LiCa3 in P4/mmm by r2SCAN -> mean atomic volume 37.8 Å3/atom
NaLiCu2O4 in Cm by r2SCAN -> mean atomic volume 11.2 Å3/atom